Calculated properties

Compound, Symmetry, Case, Functional, Remark, Result
monoclinic MoS6Te4W4, "Cm, #8", "2D form, layer count 1", rVV10, doubtful, ionization energy 4.98 eV
tetragonal CoNi4(001) surface, "I4/m, #87", d_slab = 3.5 Å, r2SCAN, -, average distance from each atom to its closest neighbor 2.374 Å; film thickness measured between the outermost atomic centers 1.667 Å; closest atom–atom distance 2.371 Å
RbMgRhCl6, P312, "(11-20) surface, 9.4 Å film", HSE06, -, specific surface energy 0.32 J m⁻²
SnTiZr, -, "(001) thin film, ~8 Å thick, indexed on the ordered crystal's axes", HSE12, doubtful: this k-mesh is coarse for a metal, WF 3.22 eV
cubic Bi2Ni, "Pa-3, #205", "antimony-for-bismuth substitution, 1 out of 16", MACE-MPA-0 (machine-learned potential), -, substitution energy -0.25 eV
monoclinic Ca2Ge3O8(110) surface, "C2/m, #12", d_slab = 5.1 Å, PBEsol, -, specific surface energy 0.88 J m⁻²
rhombohedral KRhSe2(11-20) surface, "R3m, #160", d_slab = 9.6 Å, mBEEF, -, electron affinity χ 3.36 eV
Au2InY, -, "(11-20) thin film, ~9 Å thick, indexed on the ordered crystal's axes", r2SCAN, -, density of states within about 0.2 eV of the Fermi energy 0.612 states/eV per atom